DFT results

Ta(CH3C(CH2)CH3)I4 adsorbed on Al-terminated Al3Ta(110); rev-vdW-DF2; minimum bond length from adsorbed-species tantalum to surface aluminum: 2.78 Å; shortest adsorbate-surface Ta-Ta bond length: 2.92 Å; minimum bond length from adsorbed-species carbon to surface aluminum: 2.05 Å; minimum bond length from adsorbed-species iodine to surface aluminum: 2.64 Å; d(Ta–C) in the adsorbate: 2.39 Å; d(Ta–H) in the adsorbate: 2.19 Å